DFT results

## CuIrCaSi2 (space group I-4m2)
r²SCAN results
mean atoms-in-molecules (AIM) basin volume for Ca: 12.7 Å³
mean atoms-in-molecules (AIM) basin volume for Ir: 24.6 Å³
mean atoms-in-molecules (AIM) basin volume for Cu: 13.8 Å³
mean atoms-in-molecules (AIM) basin volume for Si: 15.5 Å³

## Pu3SrTl2O12 (space group C2/m)
r²SCAN results
b-axis hole mass mh,b: 3.8 m_0
hole mass parallel to the c-axis: 9.1 m_0

## BeSe (space group P4_2/mnm)
r²SCAN results
effective mass of electrons: 0.46 m_0

## CuCeBaS4 (space group P2_1/m)
r²SCAN results
real part ε1 of the complex permittivity for 633 nm light: 1.7
imaginary part of the dielectric function at 633 nm: 4.9